According to r2SCAN, Li₂Sm₂Ge₃ in Cmcm has an electron-phonon interaction constant λel-ph of 0.26, a Σλ_ν/λ for the three lowest phonon branches (ν = 1–3) of 10 %, a superconducting critical temperature Tc in the absence of 4f moments of 0.00 K, an anisotropic-gap critical temperature with the 4f electrons treated as non-magnetic of 0.00 K, an electronic heat capacity coefficient renormalised by electron-phonon coupling of 3.9 mJ/(K² mol of formula units) and a total density of states at EF (spin up + spin down) of 0.19 per eV per atom.